Formula	Symmetry	System	Theory	Density of states within about 0.4 eV of the Fermi energy [states/eV per atom]
ZrAuAl2	P4/mmm, No. 123	neutral aluminum-site vacancy (V_{Al}), 32 atoms/cell	rMS-RPBEl	0.439